Calculations on orthorhombic BaSi₂O₂N₂ (100) (space group Pbcn) (terminated by a half-occupied layer of Ba, with O beneath) with r²SCAN yield an energy of filled surface states above the top of the valence band of 0.15 eV and a mean of the two principal surface stresses (tension positive) of -0.5 N/m.
Calculations on the (010) surface plane of orthorhombic magnesium fluoride (MgF₂) (space group Pbcn) (terminated by 2 F, with Mg beneath) with r²SCAN yield an energy of filled surface states above the top of the valence band of 0.35 eV, an unoccupied surface-state position below the conduction band edge of 0.41 eV and a mean of the two principal surface stresses (tension positive) of 0.4 N/m.
Calculations on cubic perovskite lanthanum chromite (211) (terminated by a half-occupied layer of O, with LaCrO beneath) with r²SCAN+U yield an energy of filled surface states above the top of the valence band of 0.33 eV, an unoccupied surface-state position below the conduction band edge of 0.34 eV and a mean of the two principal surface stresses (tension positive) of 0.0 N/m.
Calculations on monoclinic TaWO₅ (111̄) (space group C2/c) (terminated by a half-occupied layer of W, with O beneath) with r²SCAN+U yield an energy of filled surface states above the top of the valence band of 0.57 eV and a mean of the two principal surface stresses (tension positive) of -0.4 N/m.
Calculations on Cs₂KFeF₆ double perovskite (100) (terminated by a half-occupied layer of Cs, with F beneath) with r²SCAN+U yield an energy of filled surface states above the top of the valence band of 0.18 eV and a mean of the two principal surface stresses (tension positive) of 0.3 N/m.
Calculations on the (112̄0) surface plane of rhombohedral barium hexafluorostannate (BaSnF₆) (space group R3̄) (F-terminated, with F, F and BaSn beneath) with r²SCAN yield an energy of filled surface states above the top of the valence band of 0.27 eV and a mean of the two principal surface stresses (tension positive) of 0.5 N/m.
With r²SCAN+U+rVV10, we obtain for the (21-30) surface of RbNiBr3 (space group P63/mmc) (ending in half a plane of Ni over 2 Br) an energy of filled surface states above the top of the valence band of 0.52 eV, an unoccupied surface-state position below the conduction band edge of 0.84 eV and a mean of the two principal surface stresses (tension positive) of 0.0 N/m.
With r²SCAN+U, we obtain for orthorhombic BaFeF₄ (100) (space group Cmc2₁) (terminated by a half-occupied layer of BaFeF₄, with BaFeF₄ beneath) an energy of filled surface states above the top of the valence band of 0.13 eV, an unoccupied surface-state position below the conduction band edge of 0.33 eV and a mean of the two principal surface stresses (tension positive) of 0.5 N/m.
With r²SCAN+rVV10, we obtain for B1 barium selenide (110) (BaSe-terminated, with BaSe beneath) an energy of filled surface states above the top of the valence band of 0.55 eV and a mean of the two principal surface stresses (tension positive) of 0.5 N/m.
With r²SCAN, we obtain for hexagonal yttrium oxysulfide (101̄0) (space group P3̄m1) (terminated by a half-occupied layer of S, with YO beneath) an energy of filled surface states above the top of the valence band of 0.28 eV and a mean of the two principal surface stresses (tension positive) of 0.0 N/m.